PtNi2 (Cmcm)
functional: HSE
calculated band-gap energy: 0.0 eV